Simulation summary

Formula & Space group & Theory & Incompressibility [GPa] \\
\hline
CdMgH4F8 & No. 22 & SevenNet-0+D3(BJ) (machine-learned potential) & 70 \\
AgTi6Se8 & No. 148 & PBEsol & 55 \\